DFT results

gas-phase dissociation Nb(O)H(OiPr)2⁺ (rearranged) → NbH(OiPr)2 + O⁺; ωB97M-V//ωB97X-D3(BJ) (remark: not checked against measurements); energy of dissociation at 0 K 14.29 eV
single-atom Ti adsorbate on free-standing monolayer 2H-MoS$_{2}$ at −2% biaxial strain; hybrid DFT (HSE06) (remark: the same atoms are lower as another defect; such values missed their lab check); ε(+1/0) − E$_{v}$ 1.57 eV; E$_{c}$ − ε(+1/0) 0.93 eV; CTL (+1/0) w.r.t. vacuum -4.71 eV
gas-phase abstraction Ti(CH3CH(CH3)O)4 + CH3 → Ti(CH3CH(CH3)O)3(CH3C(CH3)O) + CH4; transition-state theory with Eckart tunneling on ωB97M-V//ωB97X-D3(BJ) (remark: not checked against measurements); log10 P$_{rxn}$ (per collision, T = 100 °C, high-pressure limit) -7.2; log10 P$_{rxn}$ (per collision, T = 200 °C, high-pressure limit) -6.6; log10 P$_{rxn}$ (per collision, T = 300 °C, high-pressure limit) -6.0; log10 P$_{rxn}$ (per collision, T = 400 °C, high-pressure limit) -5.6
bare wurtzite ZnO(10-10), recoil ejection of Zn from the surface, Zn recoil perpendicular to and away from the surface, site 0.84 Å below the outermost atom, 4 Zn–O surface bonds, cell area 1.34 nm², 0 K; r2SCAN+rVV10 on r2SCAN geometries (remark: not checked against measurements); vertical dissociation energy for removing a neutral zinc atom at fixed geometry 7.99 eV
As_Si + H near the HfO$_{2}$/SiO$_{2}$/Si$_{0.75}$Ge$_{0.25}$(001) interface, Si$_{0.75}$Ge$_{0.25}$ pseudomorphically strained to Si, interface 1 (upper (001) face of Si$_{0.75}$Ge$_{0.25}$ under SiO$_{2}$), 3.1 Å into Si$_{0.75}$Ge$_{0.25}$; HISS (remark: one site in one model; one charge is only metastable; the passivant doesn't stay bonded at the defect; the same calculation in HSE06 missed its lab check); defect transition level (+1/0) above E$_{V}$ of Si$_{0.75}$Ge$_{0.25}$ -0.03 eV
ZrHfO$_{4}$ in Pc, carbon–titanium defect pair (C$_{O}$–Ti$_{Hf}$), alloy with ordered site occupancies, energetically preferred defect structure taken separately for each charge; DD-r2SCAN (remark: not checked against measurements); lowest principal value of the defect elastic dipole, q = +2, Fermi energy at the valence-band maximum (expansion positive) -5.8 eV; second-largest principal value of the elastic dipole tensor P$_{ij}$ at q = +2 with the Fermi level at the valence band edge (positive sign for expansion) 0.2 eV; maximum principal elastic dipole, charge +2, E$_{F}$ − E$_{VBM}$ = 0 (positive for expansion) 4.9 eV
Ga at the coincidence interface of Mo(110) with β-Si3N4(0001), one solute atom per 1.05 nm², matched at 15:2 surface cells, rotated by 19.5°, Si3N4 strained by 3.6% and 1.5%; RPBE (remark: the same calculation in r2SCAN missed its lab check; an idealized interface, with no sites tried inside the Si3N4; the fracture surfaces are metastable); Δ(2γ_int) per solute atom in the Rice-Wang model, solute on the Mo fracture surface (negative = embrittling) -0.65 eV
the transition state of the gas-phase ligand exchange Sn(CH3)3Cl + Al(CH3)3 → Sn(CH3)4 + Al(CH3)2Cl, singlet path; ωB97X-D3(BJ); r_Al–Cl (forming bond) 2.27 Å; Al–Cl Mayer bond order (forming bond) 0.66
4H-SiC, phosphorus–vacancy defect pair (P$_{C}$–V$_{C}$), at two h-type C lattice sites, spin moment 1 μB in the 0 charge state and 0 μB in the -1 charge state; HISS (remark: one charge is never the lowest (negative U); other motions may carry the capture; the carrier moves to other atoms on the way, and a lower barrier may exist; such barriers missed their lab check, and real ones can be far lower); activation barrier for capture of a hole at charge -1, Marcus model 0.96 eV
clean GaN(000-1) with a 2×2 Ga-adatom reconstruction, reaction Zn(C2H5)2(g) → ZnC2H5* + C2H5* (dissociative adsorption; ZnC2H5 goes to the N rest atom and C2H5 to the Ga adatom) at an adatom and the nearest rest atom (bare Ga and bare N), lateral cell area of 1.05 nm²; r2SCAN+rVV10; zero-point vibrational energy (ZPVE) correction to the reaction energy of the product relative to the separated reactants 0.04 eV
Si substituting for Hf at the (110) twin boundary in monoclinic HfO2, charge 0, one solute atom per 1.15 nm²; hybrid DFT (HSE06) (remark: not checked against measurements); minimum segregation energy over all sites, relative to a substitutional site in bulk HfO$_{2}$ (negative if bound) -1.20 eV
dimerized Ge(100)-(2×1) surface with one H per dimer atom, after 3.1 O/nm² are adsorbed, reaction 1/2 O2(g) → O(surface), A = 1.28 nm² per surface cell; rev-vdW-DF2//r2SCAN+rVV10 (remark: r2SCAN+rVV10 missed its lab check on metals; a rebuilt layer, which a real surface needn't reach); mean reaction energy between zero coverage and this coverage -2.61 eV; average reaction energy from 1.6 per nm² to this coverage -2.69 eV
amorphous In-Ga oxide (In:Ga = 3:1), In atom (with a share of the trapped electrons; neighbours O at 2.13, 2.20, 2.21, 2.25 and 2.33 Å; nearest metal In at 3.02 Å; 2.36 Å from the defect) at an O vacancy holding one H (charge -1; as H on metal; the missing O was bonded to 4 In; nearest metals In at 1.7 Å, In at 2.3 Å, In at 2.4 Å, In at 2.7 Å and In at 3.2 Å); HSE06 on r2SCAN geometries (remark: such values missed their lab check, which had only other elements; a learned potential made the glass; it may ionize in a larger cell; metals trap two of the electrons, and in HSE06 such forms are almost never as stable as charge +1); C_Q (e²qQ/h) of ¹¹⁵In 134 MHz; asymmetry parameter of the nuclear quadrupole interaction 0.61
crystalline GaP (F-43m) containing 6.25 Be_Ga impurities per hundred Ga sites (1.5×10²¹ cm⁻³), periodic neutral impurities, r2SCAN lattice of the undoped host, spin-orbit coupling neglected; LAK on r2SCAN geometries (remark: not checked against measurements); rigid-band Fermi energy measured downward from the valence band edge of the dopant-free host at matched hole density 0.324 eV; g(E$_{F}$) of the undoped host in the rigid-band model at equal hole concentration 7.6e+21 per eV per cm³
single interstitial Zr atom in a-W$_{50}$Si$_{20}$N$_{30}$, atom relaxed after insertion at the largest voids, unweighted mean over sites; DFT (r2SCAN) (remark: a learned potential made the glass); Bader charge of Zr at rest 1.79 e; V$_{Bader}$(Zr) at the energy minimum 12.4 Å3; magnetic moment of Zr at rest (not at a saddle point) 0 μB; relaxed NN distance around Zr 2.16 Å
pristine Pt(111) surface, reaction OMe* + H* → MeOH (ligand's removal by adsorbed hydrogen; following MeOH → OMe* + H*), lateral cell area of 1.07 nm²; r2SCAN+rVV10 (remark: its electronic state is in doubt); Bader charge of the reacting O atom at the transition state -0.94 e; Bader charge of the reacting H atom at the transition state 0.22 e
Ge(001) surface with a 2×1 surface unit cell and Cl termination, reaction Ge2H6(g) + Cl* → GeH3* + GeH3Cl(g) (exchange with a surface group; the two bonds swap partners) at a surface Sn atom next to Ge, lateral cell area of 2.56 nm²; r2SCAN+rVV10 (remark: other bonds change too); r(Ge-Sn), bond formed, in the product geometry 2.61 Å
gaseous HgC10H20N2S4, the monomer of Hg2(S2CNEt2)4, from the crystal with space group P21/c, Z = 2 per primitive cell; rev-vdW-DF2; electric dipole moment 0.04 D
polar orthorhombic HfO$_{2}$ (space group 29) with cation-site Sr at 6.25% and compensating O vacancies on 3.12% of the O sublattice, in-plane lattice fixed to the polar phase's (001) plane at +2% biaxial strain, most stable orientation of this phase, one Hf$_{30}$Sr$_{2}$O$_{62}$ special quasirandom structure; r2SCAN+rVV10; volume/cation 34.17 Å3; σ$_{∥}$ (mean in-plane stress, tensile positive) 4.4 GPa
the reaction Si3H8* + I* → SiH3SiH2SiH2* + HI* on Si-terminated Mo3Si(110) precovered with 5.9 I per nm², 1.35 nm² cell; harmonic transition-state theory on optB88-vdW//rev-vdW-DF2 (remark: the same calculation in rev-vdW-DF2 missed its lab check on clean surfaces' barriers; it may split as it lands; the layer rearranges into a higher form than its reference, and a lower one may exist); log10 of the forward rate constant in s⁻¹ at 200 °C, per site at unit coverages -9.7; log10 of the forward rate constant in s⁻¹ at 300 °C, per site at unit coverages -6.2; log10 of the forward rate constant in s⁻¹ at 400 °C, per site at unit coverages -3.6
clean (-111)-oriented monoclinic ZrO$_{2}$ surface, C atom (bonded to O, and to Zr of the surface) of intact adsorbed CO, at a coverage of 0.75/nm²; r2SCAN+rVV10; bond distance R(C–O) 1.12 Å; r(C_ads–Zr_surf) 2.56 Å; height above the topmost non-hydrogen atom of the adsorbate-free surface 1.3 Å
the gas-phase oxidative addition Ir(CH2CHCH2)(CO)2 + CH4 → IrH(CH2CHCH2)(CH3)(CO)2; ωB97X-D3(BJ); C···H separation in the product after cleavage of this bond 2.47 Å; Mayer bond order (MBO) of the cleaved C–H bond in the product 0.07; product Ir-C bond length (bond formed by the reaction) 2.14 Å; Ir-C Mayer BO (bond formed, product) 0.82; product Ir-H bond length (bond formed by the reaction) 1.60 Å; Ir-H Mayer BO (bond formed, product) 0.81
amorphous In-Ga-O with In:Ga = 2:1, In atom (bonded to 7 O at 2.10 to 2.43 Å), no defects, quench #4; DFT (r2SCAN) (remark: such values missed their lab check, which had only other elements; a learned potential made the glass; the sign means little, as η is near 1); C_Q (e²qQ/h) of ¹¹⁵In -223 MHz; asymmetry parameter of the nuclear quadrupole interaction 0.98
α-cristobalite SiO2(101) with 4.9 single silanols per nm², Al atom (bonded to 2 C and Cl, and to O of the surface) of intact adsorbed AlEt2Cl, coverage 0.61 per nm²; PBEsol ΔSCF on r2SCAN+rVV10 geometries (remark: not checked against measurements); core-level Al 2p3/2 binding-energy shift (relative to Al bonded to 2 C and Cl in gaseous AlEt2Cl) -1.16 eV
isolated-molecule (gas-phase) reaction Nb(N(CH$_{3}$)$_{2}$)5 + CH$_{3}$OH → Nb(N(CH$_{3}$)$_{2}$)4(CH$_{3}$O) + HN(CH$_{3}$)$_{2}$; transition-state theory with Eckart tunneling on PBE0-D3(BJ)//ωB97X-D3(BJ) (remark: the same calculation in ωB97M-V missed its lab check on rates; overstated, as the saddle lies below the reactants); log₁₀[k$_{∞}$(100 °C)/(cm³ molec⁻¹ s⁻¹)] -15.4; log₁₀[k$_{∞}$(200 °C)/(cm³ molec⁻¹ s⁻¹)] -15.4; log₁₀[k$_{∞}$(300 °C)/(cm³ molec⁻¹ s⁻¹)] -15.4; log₁₀[k$_{∞}$(400 °C)/(cm³ molec⁻¹ s⁻¹)] -15.3
diamond cubic Si in Fd-3m, Au on Si's site next to interstitial Mn, charge 0, spin 2, about Cs symmetry, nucleus: Mn with 9 Si at 2.50 to 2.77 Å and 1 Au at 2.54 Å, part of the defect and with the most spin; PBEsol on HSE06 geometries (remark: transition-metal guests' couplings missed their lab check; sensitive to the k-mesh; rough, as it's sensitive to the k-mesh; the orbital term is left out, and may be large); ⁵⁵Mn Fermi contact parameter -12.2 MHz; uniaxial hyperfine parameter b of manganese-55 (defined by A∥ = a + 2b) 6.51 MHz
Ti$_{2}$CN in I4$_{1}$/amd, gold dopant on a carbon site (Au$_{C}$), ordered alloy; PBEsol on r2SCAN geometries (remark: not checked against measurements); Au impurity formation energy, referenced to bulk Au and diamond 5.72 eV
intermediate complex in the gas-phase protolytic reaction between MoOCl$_{3}$ and N$_{2}$H$_{4}$ forming MoO(NH$_{2}$NH)Cl$_{2}$ and HCl, doublet, whose only reacting bonds are the old H-N and the new Mo-N, off the path; ωB97M-V//ωB97X-D3(BJ) (remark: not checked against measurements); H − H(separated reactants) at 298 K -35.5 kJ/mol
a 2-atom Ni cluster on bare InP(110), lowest form found, including any reaction with the surface; DFT (PBEsol) (remark: the same calculation in r2SCAN+rVV10 missed its lab check; an atom lies within the surface; includes the cost of raising sunken adatoms to the surface; it reacts with the surface, and a lower structure may well be missing); average adatom–adatom binding energy per atom of the cluster, isolated-adatom reference (positive = attractive) 0.48 eV
clean C54-TiSi$_{2}$(001), O atom (bonded to 2 Si and Ti of the surface) of reacted W(CO)6 (split into C6O5W (on Si and Ti) and O (on Si and Ti)), at a coverage of 0.64/nm²; r2SCAN on r2SCAN+rVV10 geometries (remark: the thin slab distorts; the surface is metastable, as it has a lower form; other products may be lower); Bader charge on O in the ground state -1.61 e; net Bader charge of the core-ionized oxygen atom, core-hole charge included -1.01 e; core-hole-induced increase in the adsorbate's Bader electron count (overestimates CT) 0.43
stack of HfO$_{2}$ (monoclinic, (010) orientation) between TiN(001) electrodes with its oxygen content raised by 7.5 atoms/nm², interstitial O (2.4 Å into the electrode from the electrode's outer plane; nearest its centre are O at 0.0 Å, Ti at 2.1 Å and Ti at 2.2 Å) in a stack; PBEsol on r2SCAN geometries (remark: atoms' shifts narrowly missed their lab check; one small model of the interface; includes a wider rearrangement of the stack); defect-induced initial-state Ti 2p CLS of a single atom at 2.1 Å from the centre of the defect 0.18 eV; initial-state contribution to the defect-induced Ti 2p binding-energy shift ΔE$_{B}$ of an individual atom 2.2 Å from the defect center (algebraically lower of 2 distinct shifts at that distance) -0.08 eV; initial-state contribution to the defect-induced Ti 2p binding-energy shift ΔE$_{B}$, averaged over 3 atoms 2.2 Å from the defect center (algebraically higher of 2 distinct shifts at that distance) 0.12 eV; defect-induced initial-state N 1s CLS of a single atom at 2.8 Å from the centre of the defect -0.18 eV; defect-induced initial-state Ti 2p CLS of a single atom at 2.8 Å from the centre of the defect -0.39 eV; initial-state contribution to the defect-induced N 1s binding-energy shift ΔE$_{B}$ of an individual atom 2.9 Å from the defect center (algebraically lower of 2 distinct shifts at that distance) -0.12 eV
adsorbed CH$_{3}$ on tetragonal WSi$_{2}$(112) (Si termination, 6.4 Br/nm² preadsorbed), lateral cell area: 1.24 nm²; rev-vdW-DF2 (remark: the surface itself rearranges; the layer rearranges into a higher form than its reference, and a lower one may exist; the layer has a lower arrangement that the search missed); net Bader charge of the adsorbate -0.61 e; Δφ on adsorption -0.30 eV; highest harmonic wavenumber of the adsorbate 3040 cm^-1